Simulation summary

When C on O's site in Dy2O3 in Ia-3 (with chemical potentials relative to the elements of 0 eV for C and 0 eV for O) is calculated with r²SCAN with HSE06 band edges (remark: the guest's 4f shell is frozen; not checked against measurements), the formation energy ΔEf with the Fermi level at the center of the bandgap is 8.75 eV.

When fluorine substituting for oxygen in amorphous indium gallium oxide with In:Ga = 1:1 (in place of an O atom that had three Ga nearest neighbors at 1.85, 1.88 and 2.04 Å) is calculated with DD-PBE0 (remark: a learned potential made the glass; not checked against measurements; one site in one model; includes a lasting rearrangement of the glass), the ΔE for filling V_O with ½F2 (q = 0 → +1, EF = E_CBM, negative if favorable) is -4.40 eV and the ΔE for filling V_O with ½F2 (q = +2 → +1, EF = E_CBM, negative if favorable) is -4.97 eV.